Calculated properties

Formula  Symmetry  Method  Remark  Result
CdMgPd3Si  R3m  GGA-PBEsol  -  C33 268.2 GPa; C44 49.44 GPa; Poisson's ratio (Voigt–Reuss–Hill average) 0.316; isotropic aggregate VP 5.108 km s⁻¹; polycrystalline transverse sound velocity 2.650 km s⁻¹; Debye temperature from elastic wave velocities 351.3 K
AlAs3BGa  P3m1  GGA-PBEsol  -  C33 196.1 GPa; C44 44.01 GPa; Poisson's ratio (Voigt–Reuss–Hill average) 0.245; empirically estimated Vickers hardness 7.611 GPa; isotropic aggregate VP 5.649 km s⁻¹; polycrystalline transverse sound velocity 3.280 km s⁻¹
Co2Ge2Sn  P-3m1  GGA-PBEsol  -  C33 325.1 GPa; C44 51.39 GPa; Poisson's ratio (Voigt–Reuss–Hill average) 0.358; isotropic aggregate VP 4.803 km s⁻¹; polycrystalline transverse sound velocity 2.257 km s⁻¹; Debye temperature from elastic wave velocities 306.6 K
NiO3Pb  R-3  GGA-PBEsol  -  C33 12.77 GPa; C44 11.42 GPa; Poisson's ratio (Voigt–Reuss–Hill average) 0.225; isotropic aggregate VP 2.913 km s⁻¹; polycrystalline transverse sound velocity 1.735 km s⁻¹; Debye temperature from elastic wave velocities 234.1 K
Pb3SSe2  P-3m1  GGA-PBEsol  -  C33 80.15 GPa; C44 49.06 GPa; Poisson's ratio (Voigt–Reuss–Hill average) 0.265; isotropic aggregate VP 3.449 km s⁻¹; polycrystalline transverse sound velocity 1.950 km s⁻¹; Debye temperature from elastic wave velocities 214.0 K
K3Ta2AsO9  P-3m1  GGA-PBEsol  -  C33 352.4 GPa; C44 146.5 GPa; Poisson's ratio (Voigt–Reuss–Hill average) 0.220; isotropic aggregate VP 7.533 km s⁻¹; polycrystalline transverse sound velocity 4.514 km s⁻¹; Debye temperature from elastic wave velocities 653.5 K
AgAl3NiPt  P4mm  GGA-PBEsol  -  C33 163.3 GPa; C44 78.74 GPa; Poisson's ratio (Voigt–Reuss–Hill average) 0.365; isotropic aggregate VP 4.897 km s⁻¹; polycrystalline transverse sound velocity 2.258 km s⁻¹; Debye temperature from elastic wave velocities 314.3 K
Hf5Zn  P-62m  r²SCAN  -  C33 194.3 GPa; C44 57.27 GPa; Drude plasma energy ħω_p averaged over directions 1.613 eV; free-carrier plasma energy in the ab plane 1.433 eV; c-axis unscreened plasma energy 1.922 eV; ⟨ρλ⟩ (orientational average) 50.66 10⁻¹⁶ Ω m²
CaO4Se  I4_1/amd  GGA-PBEsol  -  C33 190.5 GPa; C44 35.81 GPa; Poisson's ratio (Voigt–Reuss–Hill average) 0.315; isotropic aggregate VP 5.502 km s⁻¹; polycrystalline transverse sound velocity 2.860 km s⁻¹; Debye temperature from elastic wave velocities 398.3 K
CdNaO4P  I-4  GGA-PBEsol  -  C33 58.97 GPa; C44 17.51 GPa; Poisson's ratio (Voigt–Reuss–Hill average) 0.363; isotropic aggregate VP 4.548 km s⁻¹; polycrystalline transverse sound velocity 2.110 km s⁻¹; Debye temperature from elastic wave velocities 284.1 K
C3MoNbZr2  R3m  GGA-PBEsol  -  C33 412.4 GPa; C44 36.79 GPa; Poisson's ratio (Voigt–Reuss–Hill average) 0.357; isotropic aggregate VP 6.617 km s⁻¹; polycrystalline transverse sound velocity 3.118 km s⁻¹; Debye temperature from elastic wave velocities 446.5 K
Cs2InCl5  I4mm  GGA-PBEsol  -  C33 15.07 GPa; C44 4.51 GPa; Poisson's ratio (Voigt–Reuss–Hill average) 0.323; isotropic aggregate VP 2.190 km s⁻¹; polycrystalline transverse sound velocity 1.119 km s⁻¹; Debye temperature from elastic wave velocities 113.9 K
BiInSr  P3m1  GGA-PBEsol  -  C33 31.74 GPa; C44 22.69 GPa; Poisson's ratio (Voigt–Reuss–Hill average) 0.325; isotropic aggregate VP 2.683 km s⁻¹; polycrystalline transverse sound velocity 1.366 km s⁻¹; Debye temperature from elastic wave velocities 140.9 K
BaLaO5Ti2  P4/mmm  GGA-PBEsol  -  C33 210.8 GPa; C44 78.77 GPa; Poisson's ratio (Voigt–Reuss–Hill average) 0.268; isotropic aggregate VP 6.671 km s⁻¹; polycrystalline transverse sound velocity 3.754 km s⁻¹; Debye temperature from elastic wave velocities 526.5 K
Al2N2Ti3V  P3m1  GGA-PBEsol  -  C33 321.5 GPa; C44 139.8 GPa; Poisson's ratio (Voigt–Reuss–Hill average) 0.199; isotropic aggregate VP 8.642 km s⁻¹; polycrystalline transverse sound velocity 5.300 km s⁻¹; Debye temperature from elastic wave velocities 750.8 K
CoIn2  I4/mcm  HSE06  doubtful  C33 247.5 GPa; C44 29.56 GPa; Poisson's ratio (Voigt–Reuss–Hill average) 0.299; isotropic aggregate VP 4.458 km s⁻¹; polycrystalline transverse sound velocity 2.388 km s⁻¹; Debye temperature from elastic wave velocities 297.6 K
AgMgNaS4Sn  I-4  GGA-PBEsol  -  C33 68.16 GPa; C44 15.89 GPa; Poisson's ratio (Voigt–Reuss–Hill average) 0.377
MoS2Se2Ti  P-6m2  rVV10  -  C33 50.18 GPa; C44 7.75 GPa; Poisson's ratio (Voigt–Reuss–Hill average) 0.290
LaNSc2Se2  P-3m1  HSE06  -  C33 190.3 GPa; C44 78.68 GPa; Poisson's ratio (Voigt–Reuss–Hill average) 0.270; isotropic aggregate VP 5.518 km s⁻¹; polycrystalline transverse sound velocity 3.095 km s⁻¹; Debye temperature from elastic wave velocities 385.1 K
HfZrSnTe6  P3m1  optB88-vdW  -  C33 28.62 GPa; C44 7.30 GPa; Poisson's ratio (Voigt–Reuss–Hill average) 0.282
BaIrZn3  I4mm  GGA-PBEsol  -  C33 75.88 GPa; C44 23.06 GPa; Drude plasma energy ħω_p averaged over directions 3.660 eV; free-carrier plasma energy in the ab plane 3.908 eV; c-axis unscreened plasma energy 3.103 eV; ⟨ρλ⟩ (orientational average) 17.65 10⁻¹⁶ Ω m²
TaNb3W2C3  P3m1  GGA-PBEsol  -  C33 496.9 GPa; C44 124.3 GPa; Poisson's ratio (Voigt–Reuss–Hill average) 0.273; isotropic aggregate VP 6.215 km s⁻¹; polycrystalline transverse sound velocity 3.475 km s⁻¹; Debye temperature from elastic wave velocities 486.9 K
Ge3SeSn2Te4  R3m  rVV10  -  C33 37.21 GPa; C44 20.61 GPa; Poisson's ratio (Voigt–Reuss–Hill average) 0.259; isotropic aggregate VP 3.211 km s⁻¹; polycrystalline transverse sound velocity 1.831 km s⁻¹; Debye temperature from elastic wave velocities 194.5 K
N6Nb5V  R32  GGA-PBEsol  -  C33 818.2 GPa; C44 231.9 GPa; Poisson's ratio (Voigt–Reuss–Hill average) 0.227; isotropic aggregate VP 8.902 km s⁻¹; polycrystalline transverse sound velocity 5.293 km s⁻¹; Debye temperature from elastic wave velocities 801.8 K